Simulation summary

With HSE06, we obtain for the (100) PbTi2O5 surface (space group Pmmn) (3.7 Å thick film) a computed band gap of 5.14 eV.

Calculations on the (001) CoPTe surface (space group P2_1/c) (11.5 Å thick film) with OFR2 yield a computed band gap of 0.00 eV.

With HSE06, we obtain for the (010) Ti4CuSi4 surface (space group C2/m) (7.2 Å thick film) a computed band gap of 0.00 eV.

Calculations on Sr3Zn3SiGe2 (space group R32) with optPBE-vdW yield a computed band gap of 0.00 eV.

With HSEsol, we obtain for the (110) surface of ZrTi4 (space group I4/m) (13.9 Å film) a computed band gap of 0.00 eV.

With HSE06, we obtain for MgCd3ZnTe5 (space group R3m) a computed band gap of 1.72 eV.

Calculations on ZrTaNb (space group Cm) with PBEsol+DMFT yield a computed band gap of 0.00 eV.

With r²SCAN, we obtain for the (110) Ti2NbIn surface (space group Fm-3m) (11.6 Å thick film) a computed band gap of 0.00 eV.

With HSE06, we obtain for Ru5PdGa6 (space group Immm) a computed band gap of 0.00 eV.

With HSE06, we obtain for the (101) surface of Sn4SbAs2 (space group I-42m) (5.2 Å film) a computed band gap of 0.00 eV.

With HSE06, we obtain for KFe2Se3 (space group Cmcm) a computed band gap of 0.00 eV.

Calculations on ScFe4Si2 (space group P4_2/mnm) with HSE06 yield a computed band gap of 0.00 eV.

With r²SCAN+D3(BJ)-ATM, we obtain for Rh2ZnGe (space group Fm-3m) a computed band gap of 0.00 eV.

With r²SCAN, we obtain for Pd2AgSb (space group Fm-3m) a computed band gap of 0.00 eV.

Calculations on NaBe2Zn2P3 (space group C2/m) with PBEsol (remark: doubtful: the gap is so narrow that the bands may be crossed or inverted) yield a computed band gap of 0.05 eV.

Calculations on Y2Ni8SiGe (space group Immm) with SG4 yield a computed band gap of 0.00 eV.